Calculated properties

HCl on Co(0001) by rev-vdW-DF2 => ΔZPE_ads 0.02 eV, sum of net atomic Bader charges over the adsorbate 0.01 e, ΔWF on adsorption, 0.85 nm² per adsorbate -0.42 eV, harmonic ν_max of the adsorbate 2678 cm⁻¹
Sb_Pd in Pd(111) (site depth 4.5 Å) by r2SCAN+rVV10 on rescaled rev-vdW-DF2 geometries (remark: the same calculation in rev-vdW-DF2 missed its lab check on pure metals) => substitution energy E_sub with SbH3 gas minus 3/2 H2 as the Sb reservoir and solid Pd as the Pd reservoir -3.50 eV
Zn-Si co-doped wurtzite AlN with 8.33% Zn and 8.33% Si on the cation sites, film orientation (0001), +2% biaxial strain, single quasi-random Al40Zn4Si4N48 supercell, lowest unconstrained path located for switching 48 formula units by r2SCAN+rVV10 (remark: not checked against measurements) => ferroelectric switching barrier 82.2 meV per formula unit
hexagonal CaZn5 [P6/mmm], r2SCAN lattice parameters and atomic positions by PBEsol + Boltzmann transport with a constant mean free path (remark: the same calculation in r2SCAN missed its lab check) => ordinary low-field Hall coefficient RH for B ∥ a at 295 K (negative for electrons) 1.64 ×10⁻¹⁰ m³/C, ordinary Hall coefficient R0 in the low-field limit (T = 295 K, H ∥ c, negative for electrons) 0.152 ×10⁻¹⁰ m³/C, direction-averaged ordinary low-field Hall coefficient RH at 295 K (negative for electrons) 1.14 ×10⁻¹⁰ m³/C
initially bare Ag(100), after adsorbing 12.0 Br per nm², reaction HBr(g) → Br(surface) + 1/2 H2(g), 1.33 nm² cell by r2SCAN+rVV10 (remark: this method missed its lab check; a rebuilt layer, which a real surface needn't reach) => mean energy of reaction for building up this coverage from zero -0.98 eV
gas-phase reaction HfCl3(O2CH) → HfHCl3 + CO2 by transition-state theory on ωB97M(2)//PBE0-D3(BJ) (remark: not checked against measurements; the saddle lies below the separated products) => base-10 logarithm of the high-pressure limiting rate constant (in s⁻¹) at 200 °C -6.6, base-10 logarithm of the high-pressure limiting rate constant (in s⁻¹) at 300 °C -3.2, base-10 logarithm of the high-pressure limiting rate constant (in s⁻¹) at 400 °C -0.7
loss of one H atom from adsorbed CH3N(CH3)CH2CHN(CH3)CH3 to the Ni(111) surface, leaving CH3N(CH3)CH2CN(CH3)CH3* and H* by harmonic transition-state theory on r2SCAN+rVV10//rev-vdW-DF2 (remark: the same calculation in rev-vdW-DF2 missed its lab check on barriers) => lg(k_fwd/s⁻¹) at 200 °C 9.8, lg(k_fwd/s⁻¹) at 300 °C 10.5, lg(k_fwd/s⁻¹) at 400 °C 10.9, common logarithm of the rate constant of the back reaction in s⁻¹ per site, at 300 °C and unit coverages 6.7
aqueous conversion of [Zr(C2O4)(OH)2(H2O)3] (pentagonal bipyramidal, singlet, ligand bound by 2 carboxyl O) to [Zr(C2O4)(OH)2(H2O)2] (octahedral, singlet, ligand bound by 2 carboxyl O), balanced by liquid water; ligand, in any protonation state: oxalate by PBE0-D3(BJ)/SMD//B3LYP-D4 with no outer waters (remark: not checked against measurements) => standard-state Gibbs free energy change (25 °C) -3.6 kJ/mol
a-InGaZnO4 obtained at a quenching rate of 3 K ps⁻¹, In atom (bonded to 5 O at 2.10 to 2.20 Å), quenched sample no. 5, free of defects by r2SCAN with semicore states (remark: such values missed their lab check, which had only other elements; a learned potential made the glass) => C_Q(¹¹⁵In) -152 MHz
gas-phase ion-pair formation e⁻ + c-C4F7 → C4F6⁺ (SMILES FC1(F)[C]C(F)(F)C1(F)F) (rearranged) + F⁻ + e⁻, parent molecule: heptafluorocyclobutyl radical by ωB97M-V//ωB97X-D3(BJ) (remark: not checked against measurements) => thermodynamic threshold energy at 0 K 8.83 eV
AlI adsorbed on Mo(321) by RPBE//rev-vdW-DF2 (remark: the same calculation in rev-vdW-DF2 missed its lab check on binding energies) => adsorption free energy in the harmonic approximation at 200 °C and 10 Pa -2.17 eV, adsorption free energy in the harmonic approximation at 300 °C and 10 Pa -1.92 eV, adsorption free energy in the harmonic approximation at 400 °C and 10 Pa -1.67 eV
Ti substituting for Si at the coincidence interface of C54 TiSi2(001) with Ta-terminated WC-type TaN(0001), most stable site, one antisite atom per 1.38 nm², matched at 7:19 surface cells, rotated by 4.2°, TaN strained by -1.2% and -1.8%, with a the shortest axis and c the longest by DFT-r2SCAN (remark: an idealized interface, with no sites tried inside the TaN; the host has moments that may be an artifact) => nearest-neighbour Ti-Si distance of the antisite atom 2.46 angstrom, distance from the Ti antisite atom to the nearest other Ti atom 2.59 angstrom, nearest-neighbour Ti-Ta distance of the antisite atom 2.75 angstrom, Bader charge of the antisite Ti atom 0.98 e, m_Ti,antisite (Hirshfeld) 0.00 Bohr magnetons, V_Voronoi of the Ti antisite atom 14.4 Å³
Al(C2H5)(CH3)* → Al(C2H5)* + CH3* on Al-terminated Al3Ta(110) by optB88-vdW//rev-vdW-DF2 (remark: this method puts whole depositions too far uphill) => surface reaction energy ΔE, each adsorbate in its own cell 0.28 eV
unpassivated CoO(100) surface, reaction Co* + 2 HCOOH(g) → Co vacancy holding 2 H + Co(HCOO)2(g) at a top Co atom (originally bonded to 5 O), simulation cell with a 1.42 nm² cross-section parallel to the surface by r2SCAN+rVV10 (remark: this method missed its lab check on which materials etch; a structure isn't fully relaxed) => overall energy of reaction per atom etched 0.46 eV
zinc-blende indium monophosphide, vacant indium site (Va_In), charge -2, spin 1/2, about C3v symmetry, nucleus: In with 4 P at 2.56 Å, 6.36 Å from the atom with the most spin, mean of 3 alike by DFT-HSE06 (remark: the isotropic part lacks core polarization) => ¹¹⁵In isotropic hyperfine constant 7.03 MHz, b(¹¹⁵In) (A∥ = a + 2b) 3.33 MHz
cubic iridium [Fm-3m], phosphorus at an interstitial site (P_i), energetically favored site, phosphorus surrounded by 6 Ir, supplied by PH3 decomposition giving off H2 by r2SCAN+rVV10 on rescaled r2SCAN geometries (remark: not checked against measurements; the small cell strains the interstitial, raising its energy) => solution energy without ZPE correction 3.25 eV, solution energy with zero-point vibrational energy (ZPVE) evaluated at the r2SCAN level 3.10 eV